At the BLYP level, orthorhombic Ba2 S5 Y2 (Ima2, #46) (remark: doubtful: it includes the strain energy of another functional's geometry) shows a formation energy of -2.3 eV per atom.